Calculated properties

formula & symmetry & case & method & remark & result \\
\hline
alpha-quartz silicon dioxide & - & tin dopant on a silicon site complexed with a phosphorus dopant on a silicon site, charge 0, spin 1/2, about C1 symmetry, nucleus: O with 1 Si at 1.60 Å and 1 Sn at 2.02 Å, 2.02 Å from the atom with the most spin & DFT-HSE06 & - & Fermi contact hyperfine coupling a_iso of ¹⁷O -90.7 MHz; A_dip(¹⁷O) (A∥ = A_iso + 2A_dip) -31.4 MHz; ¹⁷O quadrupole coupling constant 4.07 MHz; η 0.79; site spin magnetisation (Voronoi-cell integration) 0.183 electrons; site-projected net spin of s character (PAW sphere) 0.011 electrons \\
cubic boron nitride & - & magnesium dopant on a boron site complexed with a carbon dopant on a boron site, charge +1, spin 1/2, about Cs symmetry, nucleus: B with 4 N at 1.53 to 1.57 Å, 1.53 Å from the atom with the most spin, mean of 2 alike & DFT-HSE06 & in a test radical the isotropic part was over 25% off the all-electron value & a_iso(¹¹B) -18.2 MHz; b(¹¹B) (A∥ = a + 2b) 1.68 MHz \\
trigonal Ni2Al3 & P-3m1 & single additional Si atom, having taken the site of one Al, which it pushed off & PBEsol + defect scattering theory & not checked against measurements; less reliable, as a host atom has left its site & average residual resistivity per at.% over crystal directions, dilute limit 6.66 μΩ cm per at.% \\
cubic titanium mononitride & Fm-3m & gallium dopant on a titanium site, rich limits set by the pure elements or spontaneous vacancies, ignoring other compounds & optB86b-vdW on r2SCAN geometries & not checked against measurements & solution energy of Ga under Ti-rich conditions, relative to bulk Ga 3.50 eV; solution energy of Ga under N-rich conditions, relative to bulk Ga 0.98 eV \\
oxidation by aqueous H2SO5 of the Si-Si bond at a (100)-like Si(OH)F-Si edge site of the H-terminated Si10 cage model of silicon & - & 3 further explicit waters, etchant at 1 mol/L, its parts already together, multistep oxidation & LC-ωPBE-D3(BJ)/SMD//B3LYP-D4 & this method missed its lab check; the change with temperature is unreliable; a lower path may exist & log10 of the Eyring rate constant per bond (s⁻¹) at 80 °C and 1 M preassociated etchant -1.3; log10 of the Eyring rate constant per bond (s⁻¹) at 130 °C and 1 M preassociated etchant -0.9 \\
SiH3N(CH3)2/Si-terminated Mo3Si(110) with an I precoverage of 5.9 nm⁻² & - & 1.35 nm² cell & optB88-vdW//rev-vdW-DF2 & a rough estimate, and no saddle; the path's top lies elsewhere & energy barrier for the molecule to penetrate the adlayer, relative to the gas phase 1.03 eV \\
cubic Ga3AlP4 & P-43m & vanadium dopant on a gallium site, an ordered alloy & DFT-HSE06 & - & shortest V–P bond length, q = -1 2.41 Å; off-center displacement of V (charge state -1) 0.13 Å \\
polar o-phase HfO2 (Pca21, No. 29) with Se at an anion-site fraction of 1.56% & - & stress-free, Hf32O63Se cell, uniform polarization reversal with the polar and spacer layers swapping roles & DFT-PBEsol & the same calculation in r2SCAN+rVV10 missed its lab check; real films switch at far lower fields & homogeneous-switching coercive field from the path's steepest slope, forward 12.9 MV/cm; Ec (intrinsic, max. path slope, backward) 12.3 MV/cm \\
the reaction Ir(cod)(Cp)* + O* → Ir(cyclo[CCH2CH2CHCHCH2CH2CH])(Cp)* + OH* on Ir(100) & - & cod: 1,5-cyclooctadiene & rev-vdW-DF2 & this method missed its lab check; a lower path, on which other bonds change too, may exist; a much lower path may exist & E_act vs. separately adsorbed reactants 1.90 eV \\
Mo5Si3 grown by thermal ALD on Si-terminated Mo5Si3(110) from Mo((CH3)3CN)2(N(CH3)2)2 and Si3H8 in sequence & - & doses: 10 Pa for 2 s then 100 Pa for 10 s, with 5 s purges & a mean-field microkinetic model on rev-vdW-DF2 (worse than guessing on published processes) & this model missed its lab check; growth from the precursor alone may be false; the model has no sink for the precursor's carbon, so any that stays limits growth; saturation is unsure, as dense layers rebuild the surface; no growth of Mo5Si3, with solid Si3N4 favoured; that may be false, as this functional puts deposition too far uphill; not yet steady & net Mo GPC at 300 °C 0.014 atoms/nm²; net Si GPC at 300 °C 0.028 atoms/nm² \\
orthorhombic titanium disilicide & Cmcm & vacancy-assisted palladium migration, on Si's site, paired with a vacancy of Si, axes a < c < b & PBEsol on r2SCAN geometries & the same calculation in r2SCAN missed its lab check & Q at fixed vacancy concentration 1.34 eV \\
aluminum nitride & - & technetium dopant on an aluminum site, net spin 4 μB at charge 0 and 5 μB at charge -1, in a metastable form at charge 0 & DFT-r2SCAN & this method missed its lab check & transition level ε(-/0) measured from the VBM 3.09 eV; transition level ε(-/0) measured down from the CBM 1.82 eV \\
bare Pd(111) & - & F atom (bonded to 2 Pd of the surface) of reacted ClF3 (split into Cl (on Pd) and 3 × F (on Pd)), coverage 0.95 per nm² & r2SCAN+rVV10 & other products may be lower & closest F–Pd contact distance to the surface 2.13 Å; d_max(F–Pd) to the surface 2.14 Å; vertical position with respect to the top non-H surface atom prior to adsorption 1.5 Å \\
a-InGaZnO4 & - & reaction Zn-O + HBr → Zn-Br + H-O of one molecule with one Zn-O bond, at one 1.98 Å bond picked as typical, with the attacked Zn bonded to 4 O, and the leaving O to 3 Zn and 1 In at angles of 86°, 109° and 114° to the bond & r2SCAN on r2SCAN+rVV10 geometries & the same calculation in r2SCAN+rVV10 missed its lab check on reaction energies; a learned potential made the glass; other bonds change too; the search is unsure in glasses with a metal; the molecule falls apart with no barrier; the attacked bond doesn't fully break; includes a lasting rearrangement of the glass & overall reaction energy from the free gas molecule and guest-free glass to the product (negative if downhill) 1.55 eV \\
α-Al2O3 & R-3c & F on O's site next to Zn on Al's site, charge -2, atom: Al with 1 F at 1.77 Å and 5 O at 1.89 to 2.05 Å, 1.8 Å from the defect & DFT-r2SCAN & - & net Bader charge on Al in the ground state 2.51 e; shift in the QTAIM atomic charge of Al from its value in the defect-free crystal -0.01 e \\
4H-silicon carbide & P6_3mc & vanadium dopant on a silicon site complexed with a phosphorus dopant on a carbon site, 4H polytype, charge +1, spin 1/2, on the quasi-cubic site of C and the quasi-cubic site of Si, about Cs symmetry, nucleus: C with 4 Si at 1.86 to 1.89 Å, 4.03 Å from the atom with the most spin, mean of 2 alike & DFT-HSE06 & - & ¹³C Fermi contact term a 6.78 MHz; b(¹³C) (where A∥ = a + 2b) 0.93 MHz; site spin magnetisation (Voronoi-cell integration) 0.007 electrons; site-projected net spin of s character (PAW sphere) 0.001 electrons; Np↑ − Np↓ in the atom's PAW sphere 0.004 electrons \\
gallium(III) nitride & - & cadmium dopant on a gallium site complexed with a cadmium dopant on a gallium site, net spin 3 μB at charge +1 and 2 μB at charge 0 & HISS & the spin is unsure & offset ΔQ of the potential energy curve minima for charge states +1 and 0 1.82 amu^½ Å; maximum displacement of any atom between the q = +1 and q = 0 geometries 0.11 Å \\
the reaction Al(CH3)2Cl* → Al(CH3)Cl* + CH3* on Al-terminated RuAl(100) precovered with 14.9 Al per nm² & - & 1.07 nm² cell & harmonic transition-state theory on RPBE//rev-vdW-DF2 & the barrier may be too high, as the path starts above the reactants' lowest state; the layer is metastable; no saddle was found on the path; may be too fast, as any rise to the separated fragments isn't counted & log10 k_fwd (s⁻¹) at 200 °C 8.4; log10 k_fwd (s⁻¹) at 300 °C 9.3; log10 k_fwd (s⁻¹) at 400 °C 9.9; log10 of the fraction of gas-phase collisions with the surface that lead to reaction at 300 °C -3.6 \\
Pca2_1 Hf0.5Zr0.5O2 (111) slab in vacuum (6 cation layers) & - & polar axis c, Hf and Zr in alternate planes, with 1 × (OH⁻ added on the positive face and H⁺ added on the negative face), doped with 2 Y for Hf and 1 O vacancy per 45 Å² cell, dopants in the outermost cation layer at the polarization's positive face & r2SCAN+rVV10 & not checked against measurements; includes a lasting rearrangement of the host; sensitive to the arrangement of H; the k-mesh can miss a band edge & ionization energy (IE) of the surface toward which the polarization points 6.01 eV; ionisation energy I of the surface with negative bound charge 6.28 eV; electron affinity of the positive polar surface 1.61 eV; electron affinity of the negative polar surface 1.88 eV; calculated band-gap energy (counting any surface states) 4.4 eV \\
indium zinc oxide (amorphous, 1 In per 2 Zn) & - & O atom (bonded to 1 In and 3 Zn; to 1 In and 2 Zn without the defect; 3.52 Å from the defect) at an O vacancy (charge +2; the missing O was bonded to 2 In and 2 Zn; nearest metals In at 2.4 Å, In at 2.4 Å, Zn at 2.5 Å, Zn at 2.5 Å and Zn at 2.8 Å) & DFT-r2SCAN & not checked against measurements; a learned potential made the glass; includes a lasting rearrangement of the glass; without the cell's charged background, about 0.2 eV higher per unit of positive charge; with the core hole its sign may differ & O 1s BE shift (initial state only) vs. mean O BE of the defect-free film -0.24 eV; initial-state O 1s core-level binding energy shift relative to the same atom in the defect-free structure 0.09 eV \\
amorphous In-Ga-Zn-O (In:Ga:Zn = 2:1:1) & - & nearest metal to an H on metal at an O vacancy holding one H (charge -1; with two electrons trapped on metals) & r2SCAN ΔSCF & not checked against measurements; a learned potential made the glass; without the cell's charged background, about 0.2 eV higher per unit of positive charge; most sites may ionize in a larger cell; some sites aren't minima in HSE06; some sites include a lasting rearrangement of the glass; most sites are probably less stable than at charge +1 & Ga 2p XPS binding-energy shift from the element's average in the defect-free film (mean over 10 Ga-occupied sites) -0.08 eV; lowest Ga 2p binding energy shift among 10 Ga sites with respect to the Ga average in the defect-free film -0.65 eV; Ga 2p chemical shift with respect to the average Ga 2p binding energy in the defect-free film, highest of 10 sites where that atom is gallium 0.29 eV \\
indium gallium oxide (amorphous, 1 In per 5 Ga) & - & O atom (bonded to 3 Ga; 3.69 Å from the defect) at an O vacancy holding one H (charge +1; as H on metal; the missing O was bonded to 4 Ga; nearest metals Ga at 1.9 Å, Ga at 2.1 Å, Ga at 2.5 Å, Ga at 2.7 Å and Ga at 3.0 Å) & DFT-r2SCAN & not checked against measurements; a learned potential made the glass; the structure isn't a minimum in HSE06; includes a lasting rearrangement of the glass; without the cell's charged background, about 0.2 eV higher per unit of positive charge; with the core hole its sign may differ & O 1s BE shift (initial state only) vs. mean O BE of the defect-free film -0.23 eV; initial-state O 1s core-level binding energy shift relative to the same atom in the defect-free structure -0.10 eV \\
interstitial H near Si3N4 on polar GaN faces & - & 1.0 Å into the amorphous Si3N4 from interface 1, the Ga face, (0001), of GaN against Si3N4, bonded to 1 N at charge +1, bonded to 1 Si at charge -1 & DFT-HSE06 & one site in one model; the defect moves or rebonds away from this site; this method missed its lab check & isotropic hyperfine coupling constant A_iso of the 69Ga nucleus with the most spin density, charge state 0 2332.0 MHz \\
[Ru(C2H3O2)(OH)3(H2O)2]⁰(aq) & - & octahedral, triplet, ligand bound by 1 carboxyl O; ligand, in any protonation state: acetate & B3LYP-D4/C-PCM with no outer waters & - & maximum harmonic vibrational wavenumber 3792 cm-1 \\
tetragonal dititanium nitride & P4_2/mnm & vacancy-assisted rhodium migration, on Ti's site, paired with a vacancy of Ti & optB86b-vdW on r2SCAN geometries & the same calculation in r2SCAN missed its lab check & Q at fixed vacancy concentration 1.68 eV \\
beta-silicon nitride & - & nitrogen vacancy complexed with a germanium dopant on a silicon site, charge +3, on the N site with 3 Si at 1.73 Å, atom: Si with 3 N at 1.66 Å, 2.4 Å from the defect & PBEsol ΔSCF on r2SCAN geometries & such values missed their lab check; the frozen core may make Si's shifts 10 to 20% too large & ΔEB(Si 2p) relative to the perfect crystal 2.03 eV \\
aminated monoclinic HfO2(001) bearing 3.8 μ-NH2 and 3.8 μ-OH per nm² & - & band of the Mo-N stretch of NH bonded to two Hf and Mo (mixed with the skeletal bend at Hf bonded to N and five O; one mode per cell) at the reacting site after the step N-H* + MoO2Cl2 → N-MoO2Cl* + HCl, 1.1 nm² cell & DFT-PBEsol & such values missed their lab check in r2SCAN+rVV10; the product may have lower forms & ω_harm 645 cm-1 \\
lone calcium atom on a free-standing one-layer InSe membrane with one missing Se atom in the top face & - & at the transition state for passing through & r2SCAN+rVV10 & - & height above the mid-plane of the sheet 1.16 Å; atoms-in-molecules (AIM) charge on Ca 1.38 e; Hirshfeld spin population of Ca, N↑ − N↓ 0.00 μB; net spin magnetization 0.0 μB; closest Ca–Se distance 2.78 Å; closest Ca–In distance 2.96 Å \\
Zn solute atom in the Σ9 (114)/[1-10] symmetric tilt GB of face-centred cubic Cu & - & substituting for Cu 3.6 Å from the boundary plane, one solute atom per 1.08 nm² & DFT-r2SCAN & this method missed its lab check & energy of the segregated solute minus that of the solute on a substitutional site in bulk Cu -0.02 eV \\
zinc-blende InSb & F-43m & interstitial Ag, in the growth that favours it most, with chemical potentials relative to the elements of 0 eV for Ag & r2SCAN+rVV10 with HSE06 band edges & an unsure finite-size correction; a lower state may be missing; not checked against measurements & defect formation energy at the valence band maximum (q = +1) 0.58 eV; defect formation energy at mid-gap 0.76 eV \\
GaF3(01-12) surface at its five-coordinated site & - & ligand transfer F* + SiCl3(CH3) → Cl* + SiFCl2(CH3), which hands Cl to a top Ga atom (originally bonded to 5 F), 2.01 nm² cell & RPBE//r2SCAN+rVV10 & not checked against measurements; the ligand ends on another atom & reaction energy from the most strongly bound state found to the separated products -0.29 eV \\
indium gallium oxide (amorphous, 1 In per 1 Ga) & - & O atom (bonded to 1 In and 2 Ga; 2.60 Å from the defect) at an O vacancy with one H 2.1 Å away (charge -1; as H on metal; the missing O was bonded to 2 In and 1 Ga; the metals nearest to the vacant site are Ga at 1.6 Å, In at 2.0 Å, In at 2.2 Å, In at 3.7 Å and Ga at 3.7 Å) & DFT-r2SCAN & not checked against measurements; a learned potential made the glass; it may ionize in a larger cell; metals trap two of the electrons, and in HSE06 such forms are almost never as stable as charge +1; without the cell's charged background, about 0.2 eV higher per unit of positive charge; with the core hole its sign may differ & O 1s BE shift (initial state only) vs. mean O BE of the defect-free film 0.05 eV; initial-state O 1s core-level binding energy shift relative to the same atom in the defect-free structure -0.14 eV \\